First-principles data

compound	space group	system	theory	result
Pt3Co3Fe2	P4mm, #99	-	MS2	density of states within about 0.2 eV of the Fermi level 0.680 states/eV per atom; spin polarisation near the Fermi level -43.64 %; largest spin moment on one atom 3.069 μB
FeRuBr6	-	2D sheet, ε_biax = +1.6% in plane	PBE	density of states within about 0.2 eV of the Fermi level 0.773 states/eV per atom; spin polarisation near the Fermi level -95.51 %; largest spin moment on one atom 3.602 μB
alpha-tin	-	under biaxial strain of -1% in the (111) plane	LDA	density of states within about 0.2 eV of the Fermi level 0.062 states/eV per atom; energy relative to the unstrained cell 1.827 meV/atom; mean in-plane stress, positive in tension -0.905 GPa
VTaCN	R3m, #160	-	WC	density of states within about 0.2 eV of the Fermi level 0.417 states/eV per atom; mean Fermi velocity 4.759 10⁵ m/s
Ni2Hf	Immm, #71	lattice fixed to that of VNi2	PBEsol	density of states within about 0.2 eV of the Fermi level 0.583 states/eV per atom; mean Fermi velocity 4.587 10⁵ m/s
NbZrHfN3	I4mm, #107	under biaxial strain of +0.8% in the (001) plane	PBE	density of states within about 0.2 eV of the Fermi level 0.361 states/eV per atom; energy relative to the unstrained cell 2.837 meV/atom; mean in-plane stress, positive in tension 4.997 GPa
Sn2Cu3Ag3	Pmm2, #25	-	revPBE	density of states within about 0.2 eV of the Fermi level 0.282 states/eV per atom
Pt6GeSi2	P31m, #157	-	LDA	density of states within about 0.2 eV of the Fermi level 0.184 states/eV per atom